[r2SCAN] tetragonal Ga7PAs6 [I-4m2]: effective mass of electrons = 0.06 mₑ
[PBEsol] CsMgSbCl6 [P312]: effective mass of electrons = 1.30 mₑ
[r²SCAN+rVV10] Al2CO [P-4m2]: effective mass of electrons = 0.28 mₑ
[LDA] orthorhombic ordered Ga0.5Al0.5P0.25Sb0.25As0.5 [Fmm2]: effective mass of electrons = 0.13 mₑ
[r2SCAN] trigonal CdZn5S4Se2 [P3m1]: effective mass of electrons = 0.17 mₑ
[r2SCAN] Na2AcYSe4 [P2/m] (remark: doubtful): effective mass of electrons = 0.54 mₑ
[PBEsol] hexagonal FrLuTe2 [P63/mmc]: effective mass of electrons = 0.40 mₑ
[r2SCAN] monoclinic YCuSnS3 [P21/m]: effective mass of electrons = 0.85 mₑ
[PBEsol] CaAl2Si2O8 [P-3]: effective mass of electrons = 0.46 mₑ
[optB86b-vdW] LiLa2NbO6 [R3] (remark: doubtful): effective mass of electrons = 2.11 mₑ
[SCAN+rVV10] monoclinic Y2LuF3Br6 [C2/m]: effective mass of electrons = 0.71 mₑ
[HSE06] trigonal SrCa2P2 [P-3m1]: effective mass of electrons = 0.68 mₑ
[PBEsol] tetragonal ordered NaIn0.5Ga0.5Se2 [I-4]: effective mass of electrons = 0.20 mₑ
[HSE06] trigonal ordered Hg0.25Zn0.75S0.25Te0.75 [P3m1]: effective mass of electrons = 0.11 mₑ
[LAK] rhombohedral Sc2PbSnO6 [R3]: effective mass of electrons = 0.77 mₑ
[PBEsol] monoclinic ordered AuInS1.5Se0.5 [C2]: effective mass of electrons = 0.40 mₑ